{"compound": "CuAu-type As₂GaIn", "system": "complex formed by a missing indium atom and a hydrogen interstitial (v(In)–Hᵢ), In and Ga in alternate (001) planes (the real alloy is mostly random), charge -2", "method": "DFT-r2SCAN", "As Bader charge (one atom, 2.1 Å from the defect center) [e]": -0.28, "As Bader charge (one atom, 2.4 Å from the defect center) [e]": -0.56, "2-atom average of the As net atomic charge (Bader) at 2.6 Å from the defect center [e]": -0.54, "2-atom average of the Ga net atomic charge (Bader) at 3.7 Å from the defect center [e]": 0.67, "In Bader charge (one atom, 3.7 Å from the defect center) [e]": 0.70, "2-atom average of the Ga net atomic charge (Bader) at 4.0 Å from the defect center [e]": 0.64}
{"compound": "gallium arsenide", "system": "complex formed by a missing arsenic atom and a hydrogen interstitial (v(As)–Hᵢ), charge +2, atom: As with 4 Ga at 2.40 to 2.50 Å, 4.0 Å from the defect", "method": "DFT-r2SCAN", "net Bader charge on As in the ground state [e]": -0.65, "As Bader charge variation ΔQ with respect to the perfect lattice [e]": 0.02}